compound & space group & system & method & result \\
\hline
Sr7In3N2 & Cmmm & (151) surface & DFT (r2SCAN) & work function 2.96 eV \\
tantalum gallium carbide (Ta₃GaC₂) & P6₃/mmc, no. 194 & - & DFT (r2SCAN) & volume 13.1 Å³ per atom \\